LaAu₂AgAl₂ (P-3m1) by PET-OMAD-S (machine-learned potential) => lowest Γ-point phonon frequency excluding acoustic modes (imaginary reported as negative) 63.85 1/cm
ScV₂ (I4/mmm) by GGA-PBEsol => lowest Γ-point phonon frequency excluding acoustic modes (imaginary reported as negative) 151.8 1/cm
Mg₂GeSiN₄ (I-4) by N12-SX => theoretical energy gap 4.88 eV
HfV₆Ga₆ (Immm), neutral Ga-on-vanadium antisite defect (site 1 of 2), supercell size: 26 atoms by r²SCAN => mean outward relaxation of the nearest neighbours around the defect 0.062 angstrom, maximum change in position of a host atom 0.161 angstrom
Pd₂AgSe₄ (I4₁/amd), Au atom occupying an Ag lattice site, 1 out of 4 by LDA (remark: doubtful: it includes the strain energy of another functional's geometry) => substitution energy 0.07 eV
ZrFe₃B₂ (P6/mmm) by HSE => density of states within about 0.4 eV of the Fermi energy 0.408 states/eV per atom, spin polarisation in the vicinity of the Fermi level 12.83 %, maximum local spin moment 2.699 μ_B
Cs₄RuO₄ (I4/m), (1 0 0) surface plane, 4.3-Å-thick slab by HSE (remark: not the ground state) => theoretical energy gap 1.37 eV
In₃GaTeSe₃ (Pm), 2D sheet, N = 2 layers by HSE06+D3(BJ) => theoretical minimum vertical band gap 1.862 eV, direction-averaged hole mass m_h (harmonic mean) 3.108 m₀
ScTiNi4Al2 (P4/mmm), Si substituting for Al (14-fold site), 1 in 8 by HSE => density of states within about 0.4 eV of the Fermi energy 0.434 states/eV per atom
Sc₂Rh₃Ga (P-3m1), neutral Rh vacancy defect (next to 3 Ga and 5 Sc), supercell size: 36 atoms by optB88-vdW => density of states within about 0.4 eV of the Fermi energy 0.374 states/eV per atom
FePt4Ni4 (I4/mmm) by HSE => magnetization M 0.97 μB per atom
CaCr₂Se₄ (P2/m), S atom occupying a Se lattice site (4-fold site), 1 out of 16 by r²SCAN => net spin magnetic moment per cell 24 μ_B, maximum local spin moment 3.089 μ_B
ZrPdSb (Pnma), (0 0 1) surface plane, 4.0-Å-thick slab by r2SCAN+SOC => density of states within about 0.2 eV of the Fermi energy 1.107 states/eV per atom
Ag₂In (P-62m), Cd atom occupying an In lattice site (site 1 of 2), 1 out of 9 by r2SCAN+SOC (remark: doubtful: it includes the strain energy of another functional's geometry) => substitution energy -0.25 eV
Pt4Pd3 (Immm), (010) surface, 7.8 Å film by r²SCAN => density of states within about 0.2 eV of the Fermi energy 1.677 states/eV per atom
Sn₂Si₄C₃Ge₃ (P1) by HSEsol => density of states within about 0.4 eV of the Fermi energy 0.156 states/eV per atom
Sn₆Se₂S₃ (C2) by PET-OMAD-S (machine-learned potential) => average volume per atom 24.5 Å³/atom
Pd5Zn (P-62m) by HSE => density of states within about 0.2 eV of the Fermi energy 0.863 states/eV per atom
Ba₂CaPbTi₄O₁₂ (Fmm2) by GGA-PBEsol => average volume per atom 12.3 Å³/atom
Na₂BaSiSe₄ (I-42m), (1 0 0) surface plane, 11.1-Å-thick slab by SCAN+rVV10 (remark: doubtful: it includes the strain energy of another functional's geometry) => surface energy σ 0.44 J m⁻²
LaHf₂Pd₉ (P4/mmm), neutral La-on-Pd antisite defect (site 3 of 4), supercell size: 24 atoms, reference: pure elements by MACE-MPA-0 (machine-learned potential) => formation energy 3.70 eV
Ti₂OF₅ (Imm2), vanadium atom occupying a Ti lattice site, 1 out of 8 by r²SCAN => unit-cell edge length a 5.505 angstrom, lattice parameter b 7.588 angstrom, lattice parameter c 5.505 angstrom, doped-site bond distance d_avg, averaged over the 6 nearest neighbours 1.976 angstrom, volume change per atom -0.150 %
Co2NiCuAl4 (Pmm2), Pt substituting for Co (site 2 of 2), 1 in 8 by HSE12s => density of states within about 0.4 eV of the Fermi energy 0.188 states/eV per atom
UAsS (P4/nmm) by LDA => density of states within about 0.4 eV of the Fermi energy 1.702 states/eV per atom, spin polarisation in the vicinity of the Fermi level 57.94 %, maximum local spin moment 1.727 μ_B [lab value: ordered moment 1.14 μB (for U, neutron diffraction)]